Calculations on a Zn atom (bonded to 4 O at 1.85 to 2.17 Å) in amorphous-phase InGaZnO4 (defect-free, quenched sample 7) with HSE06 on r²SCAN geometries (remark: such values missed their lab check; a learned potential made the glass; the sign means little, as η is near 1) yield a quadrupole coupling C_Q of ⁶⁷Zn of -37.4 MHz.
With transition-state theory on r²SCAN+rVV10, we obtain for the reaction O-[C3H9Si]* + MoOF4 → O-MoOF3* + [C3H9Si]F at a full inhibitor layer of (dimethylamino)trimethylsilane (bound by SiMe3(NMe2) + H* → SiC3H9* + C2H7N; 2.8 per nm²) on amorphous SiO2 with 4.1×10¹⁴ OH/cm² (1.45 nm² cell, gas at 10 Pa) (remark: not checked against measurements; an unconfirmed saddle; one patch of a glass that a learned potential made; the slab has a lower form; with estimated vibrations) a Arrhenius activation energy of the reaction from the adsorbed state (400 °C) of 1.06 eV, a log10 of the prefactor of the reaction from the adsorbed state in s⁻¹ (400 °C) of 11.3, a log10 of the rate constant of the reaction from the adsorbed state in s⁻¹ (400 °C) of 3.4, a log10 of the reverse rate constant in s⁻¹ (400 °C) of 1.9 and a log10 of the reaction probability per collision (400 °C) of -9.8.